Computed values

transition-state theory on r²SCAN+rVV10 gives the reaction Ti-O + CH3OH → Ti-OCH3 + H-O of one molecule with one Ti-O bond in amorphous TiO2 (at one 1.95 Å bond picked as typical, with the attacked Ti bonded to 6 O, and the leaving O to 3 Ti at angles of 107° and 135° to the bond) (remark: not checked against measurements; a learned potential made the glass; other bonds change too; the search is unsure in glasses with a metal; rough, as the saddle's unstable mode wasn't resolved; the attacked bond doesn't fully break; a higher saddle may lie on the way; no tunnelling or back reaction) a log10 of the rate per bond in s⁻¹ (in equilibrium with the gas at 1 bar, 400 °C) of -26.5 and a log10 of the rate per bond in s⁻¹ (in equilibrium with the gas at 1 bar, 900 °C) of -14.2.
transition-state theory on r²SCAN+rVV10 predicts that the reaction Al-O + H2 → Al-H + H-O of one molecule with one Al-O bond in amorphous HfAl2O5 (at one 1.8 Å bond picked for a low transition state, with the attacked Al bonded to 4 O, and the leaving O to 3 Al at angles of 120° and 131° to the bond) (remark: not checked against measurements; a learned potential made the glass; other bonds change too; the search is unsure in glasses with a metal; rough, as the saddle's unstable mode wasn't resolved; includes a lasting rearrangement of the glass; no tunnelling or back reaction) has a log10 of the rate per bond in s⁻¹ (in equilibrium with the gas at 1 bar, 400 °C) of 0.4 and a log10 of the rate per bond in s⁻¹ (in equilibrium with the gas at 1 bar, 900 °C) of 3.0.